| Crystal | Symmetry | Case | Theory | Remark | Result |
|---|---|---|---|---|---|
| MgZnTeSe | R3m | T = 300 K | r²SCAN+rVV10 | - | 50% thermal conductivity accumulation frequency at 100 nm grain size 59 1/cm; 90% thermal conductivity accumulation frequency at 100 nm grain size 105 1/cm |
| In<sub>2</sub>Cr<sub>2</sub>TiS<sub>6</sub> | C2/m | - | r2SCAN meta-GGA | has imaginary modes | largest imaginary phonon frequency -25 1/cm |